tetragonal As$_4$In$_2$MgSn (No. 121), at 0.5 GPa | hybrid DFT (HSE06) | calculated smallest direct gap: 0.894 eV
spinel GeMg$_2$O$_4$ | DFT (PBEsol) | formation energy: -2.45 eV per atom